At the PET-MAD scaled to r2SCAN, in a cluster expansion on structures that the potential relaxed and DFT didn't level, cubic cadmium indium sulfide (pair: Cd In) (remark: or higher) shows a T for full site disorder (MLIP-based CE, DFT-scaled) of 4000 K.